| Crystal | Symmetry | System | Functional | Remark | Result |
|---|---|---|---|---|---|
| MgO | Fm-3m | Cu on Mg's site, charge +1, spin 1, about Oh symmetry, nucleus: Cu with 6 O at 2.03 Å, part of the defect and with the most spin | HSE06 | - | net spin on the atom (in its Voronoi cell) 1.024 electrons; net s spin on the atom (in its PAW sphere) -0.009 electrons; net p spin on the atom (in its PAW sphere) -0.015 electrons; net d spin on the atom (in its PAW sphere) 1.062 electrons |
| OH adsorbate on Si-terminated NiSi<sub>2</sub>(111) bearing 10.4 O atoms nm⁻² | - | surface cell area 1.15 nm² | optB88-vdW//rev-vdW-DF2 | the same calculation in rev-vdW-DF2 missed its lab check on clean surfaces; the surface itself rearranges; the layer rearranges into a lower form than its reference; may include a further rebuilding of the surface | formation energy (against H2O(g) and H2(g)) -1.36 eV; change in adsorption energy from the clean surface (positive if weaker) -0.16 eV |